DFT results

## Sc2Zr2Se5S in Pm
SCAN results
remark: doubtful: it includes the strain energy of another functional's geometry
energy of formation: -1.73 eV/atom

## CaZn2Sb2(10-11) in P-3m1, 13.6 Å film
LDA results
ionization energy: 4.09 eV

## Sc5Cu4Al in P4/mmm, (110) surface, 9.1 Å film
PBEsol results
density of states within about 0.2 eV of the Fermi level: 0.924 states/eV per atom

## Ga2BiSbO8 in Cmmm, neutral Bi vacancy, 48-atom cell
HISS results
remark: doubtful: the result may have an error that comes from the set-up or the analysis
calculated widest gap near the Fermi level: 1.714 eV

## Sr2MnFeO6 in P4/mmm
OFR2 results
density of states within about 0.4 eV of the Fermi level: 0.219 states/eV per atom
spin polarisation near the Fermi level: 3.06 %
largest spin moment on one atom: 2.918 μB

## AlV3O6 in Cm
r²SCAN results
remark: doubtful: the cell and its end members may not have kept one structure
energy of mixing from Al2O3 and V2O3 in the C2/m structure: -98.98 meV/atom

## Nb3VGa2C2 in P3m1, (11-20) surface, 6.1 Å film
r2SCAN+D3(BJ) results
remark: doubtful: it includes the strain energy of another functional's geometry
surface energy: 2.88 J/m2

## Pt5Se8Te2 in P3m1, phosphorus at the selenium position (site 2 of 8), 1 in 32
rVV10 results
density of states within about 0.4 eV of the Fermi level: 0.341 states/eV per atom

## wolframite-type ferrous molybdate
PBEsol results
shortest distance between two atoms: 1.814 Å

## SmNi3Ge3 in I4/mmm, neutral Ge vacancy (4-fold site), 28-atom cell
PBEsol results
mean outward shift of the defect site's first shell of neighbours: -0.117 Å
largest shift of a host atom: 0.118 Å

## Sc2PtPd, (110) film, about 9 Å thick, with Ni for the outermost Pd
LDA results
work function: 3.77 eV

## IrAg2CuAl4(11-20) in P3m1, 8.4 Å film
r2SCAN+SOC results
remark: doubtful: the cells may differ in a second way, such as a distortion that only some of them made, so their differences needn't come from the stated change
work function: 4.51 eV